Simulation summary

At the PBE level, hexagonal ordered Sc0.25Ga0.75N (P-6m2) shows a theoretical electronic band gap of 0.89 eV. At the PBE level, Sr2TiPbO6 (P4/mmm) shows a theoretical electronic band gap of 0.45 eV.